Calculated properties

Cu/Cu(111), single adatom at a B-type step with alternating Cu and Zn edge atoms; r²SCAN+rVV10 (remark: this method missed its lab check on barriers; the added element's arrangement is assumed); upper-terrace surface diffusion activation energy, hop mechanism: 0.052 eV; activation energy for adatom hopping along the foot of the step: 0.378 eV; Ea for step descent by hopping (initial state at the upper step edge): 0.603 eV; Schwoebel barrier for hopping over the step edge (descent saddle less terrace saddle): 0.548 eV; Ea for step descent by exchange (initial state at the upper step edge): 0.131 eV; Ehrlich-Schwoebel (ES) barrier, exchange mechanism, as descent saddle minus terrace saddle: 0.077 eV